With r2SCAN, we obtain for the (110) surface of RuTi (space group Pm-3m) (17.3 Å slab, relaxed in the 1×1 cell, cut between atomic planes 2.17 Å apart, with Ru and Ti outermost on both sides, for the Ru atom 2.18 Å below the outermost atom) an outward displacement from the bulk site of -0.01 Å, a lateral displacement from the bulk site of 0.00 Å, a Bader charge of -1.32 e and a shortest Ru-Ti distance of 2.641 Å.